DFT results

Crystal, Space group, System, Theory, Largest persistent d-electron local moment in the paramagnet [Bohr magnetons], Instantaneous d-shell moment (maximum over sites) [Bohr magnetons]
MnPdTe4, -, "(010)-cut slab, about 8 Å thick ({11-20} on the underlying hexagonal axes), with Fe for the outermost Mn", PBEsol+DMFT, 2.878, 3.162
H4PdRb2, P4_2/mnm, "(100) surface, 5.8 Å film", PBEsol+DMFT, 0.005, 0.658